DFT results

Calculations on a surface Cu atom (bonded to 9 Cu, and to O of the adsorbate; 0.1 Å above the adsorbate-free surface's top heavy atom) beside intact adsorbed SiMe3(OMe) on bare Cu(111) (coverage 1.14 per nm²) with PBEsol ΔSCF on r²SCAN+rVV10 geometries (remark: its lab check passed, but had no case like this) yield a Cu 2p3/2 binding energy (referenced to the Fermi level, calibrated to one measured line) of 932.40 eV and a ΔEB(Cu 2p3/2) relative to the substrate line of -0.42 eV.